At the TASK level, O vacancy with added H near the amorphous Al<sub>2</sub>O<sub>3</sub>/amorphous InGaZnO<sub>4</sub> interface (2.0 Å into the amorphous Al2O3 from interface 2) (remark: one site in one model; a metastable level in HSE06; the passivant doesn't stay bonded at the defect; includes a wider rearrangement of the stack; the same calculation in HSE06 missed its lab check) shows a +2/+1 CTL referenced to the VBM of amorphous InGaZnO<sub>4</sub> of 0.66 eV.

According to TASK, H interstitial near the amorphous SiO<sub>2</sub>/amorphous InGaZnO<sub>4</sub> interface (0.3 Å into the amorphous SiO2 from interface 2, bonded to 1 O at charge +1, bonded to 1 In + 1 Zn at charge -1) (remark: one site in one model; a metastable level in HSE06; the H stays a proton, with its electrons on the stack's own atoms; a charge may be bound only by the small cell; the same calculation in HSE06 missed its lab check) has a 0/-1 CTL referenced to the VBM of amorphous InGaZnO<sub>4</sub> of 1.84 eV.